DFT results

We ran r2SCAN meta-GGA on neutral H at an interstitial site in cubic CuFr2F6 in Fm-3m, no. 225 (36 atoms per supercell) (remark: doubtful: the cells may differ in a second way, such as a distortion that only some of them made, so their differences needn't come from the stated change) and found that its density of states N(E) averaged over approximately EF ± 0.4 eV is 0.262 states/eV per atom.

We ran r2SCAN meta-GGA on tetragonal Ru3CuNi2Pt2 in I4mm, no. 107 and found that its density of states N(E) averaged over approximately EF ± 0.4 eV is 1.410 states/eV per atom, its arithmetic mean of the Voigt and Reuss shear moduli is 114.0 GPa, its E_Hill is 298.4 GPa, its maximum zone-centre phonon frequency ω_max of the modelled cell is 232.0 1/cm, its excess enthalpy over a mechanical mixture of P4mm PtNiCu2 and P4mm PtNiRu2 is 117.6 meV atom⁻¹ and its VRH Poisson's ratio is 0.309.